First-principles data

CaRuCuSi₂(100) slab (I4̄m2), d_slab = 11.9 Å by HSE06 hybrid DFT => density of electronic states g(E) within roughly 0.2 eV on either side of the Fermi level 0.370 states/eV per atom
K₁₀PdPtAg₂O₄ (I4/mmm) by vdW-DF-cx (remark: doubtful: it includes the strain energy of another functional's geometry) => enthalpy of mixing ΔH_mix from the P4/mmm end members K₅PtAgO₂ and K₅PdAgO₂ -0.102 meV per atom
LiNbO2 (P63/mmc), Ni substituting for Nb, 1 in 8 by DFT (PBEsol) (remark: doubtful) => substitutional energy 4.9 eV
Ba₂Rh (P3̄m1), neutral H interstitial, cell size N_atoms = 27 by r2SCAN meta-GGA => density of electronic states g(E) within roughly 0.4 eV on either side of the Fermi level 0.605 states/eV per atom
HfCu4Al (F-43m), neutral Hf-on-Cu antisite, 48-atom cell, from the pure elements by DFT (PBEsol) => energy of formation 1.7 eV
Ba₂CdSb₂(100) slab (Cmc2₁), d_slab = 7.3 Å by DFT-LDA => electron affinity χ 3.4 eV
La₃RuSn(010) slab (P2₁/m), d_slab = 3.6 Å by HSE06 hybrid DFT => theoretical energy gap 0.0 eV
BeZn₄S₅ (I4̄m2), substitutional In impurity at the Zn site (site 2 of 2), on 1 of 20 sublattice sites by HSE06 hybrid DFT => theoretical largest Eg near the Fermi energy 2.544 eV, theoretical electronic gap between occupied and empty levels 0.572 eV, total magnetization of the cell 1 Bohr magnetons, largest local magnetic moment (spin contribution) 0.253 Bohr magnetons
ordered Sn₀.₆Ge₀.₄S₀.₄Se₁.₆ (P3̄m1), substitutional P impurity at the S site, on 1 of 6 sublattice sites by rVV10 => density of electronic states g(E) within roughly 0.4 eV on either side of the Fermi level 0.399 states/eV per atom
La4Ni3O8 (Fmmm), Ir substituting for Ni (site 1 of 2), 1 in 6 by r2SCAN meta-GGA (remark: doubtful: the cells may be in different spin or electronic states, so their differences needn't come from the stated change) => substitutional energy 0.6 eV
K₄AgCl₅(100) slab (I4), d_slab = 14.3 Å by HSE06 hybrid DFT => theoretical direct gap Eg,dir 4.757 eV
La₃Rh₂ (R3̄), substitutional Hf impurity at the La site (4-fold site), on 1 of 18 sublattice sites by DFT (PBEsol) => density of electronic states g(E) within roughly 0.4 eV on either side of the Fermi level 0.826 states/eV per atom
FeZn (P4/mmm) by HSE06 hybrid DFT => density of electronic states g(E) within roughly 0.2 eV on either side of the Fermi level 0.344 states/eV per atom, spin polarisation near the Fermi level -37.38 %, largest local magnetic moment (spin contribution) 3.117 Bohr magnetons
Cu₂O (Cmcm) by HSE12s => theoretical energy gap 2.3 eV [experiment: Cu2O (phase not stated): band gap = 2.0 eV (direct, p-type, approximate value)]
Ag₅SF₄(100) slab (I4/m), d_slab = 7.8 Å by vdW-DF-cx => theoretical energy gap 0.0 eV
SrTl₂SnCl₆ (R3) by DFT (PBEsol) => lattice parameter a 7.676 Å, c lattice constant 18.95 Å
Mg₃YLu₂Ir₂Au (Amm2) by PET-MAD-S 1.6 (machine-learned potential) => Voigt–Reuss–Hill shear modulus 33.10 GPa, Hill-averaged Young's modulus 88.63 GPa, max. Γ phonon freq. (computed cell) 313.2 1/cm, enthalpy of mixing ΔH_mix from the P6̄2m end members Mg₃Y₃Ir₂Au and Mg₃Lu₃Ir₂Au -2.025 meV per atom, ν (Hill average) 0.339, polycrystalline longitudinal sound velocity 3.691 km s⁻¹
TiPdNi2Ge2 (P4mm) by r2SCAN meta-GGA => lattice parameter a 3.662 Å, c lattice constant 6.211 Å
ordered BaTe₀.₅Se₀.₅S (Pm) by HSE06+D3 => atomic volume 32 A^3/atom
GaS (Pnnm), substitutional P impurity at the S site, on 1 of 16 sublattice sites by HSE06 hybrid DFT => theoretical largest Eg near the Fermi energy 2.150 eV, theoretical electronic gap between occupied and empty levels 0.000 eV [experiment: undoped GaS (β): band gap = 2.5 eV (indirect)]
WCo₈ (I4/mmm), substitutional Zn impurity at the Co site (next to 10 Co and 2 W), on 1 of 24 sublattice sites by r2SCAN+rVV10 => substitutional energy 0.1 eV
RhAs₂(001) slab (P2₁/c), d_slab = 5.6 Å by DFT (PBEsol) => electron work function 4.8 eV
GdPS (Pnma) by DFT (PBEsol) => largest local magnetic moment (spin contribution) 6.942 Bohr magnetons
Li₂TlCl₃(010) slab (Immm), d_slab = 12.8 Å by HSE06 hybrid DFT => nearest-neighbor distance averaged over all atoms 2.535 Å, height difference between the highest and lowest nuclei in the film 10.64 Å, min. internuclear distance 2.347 Å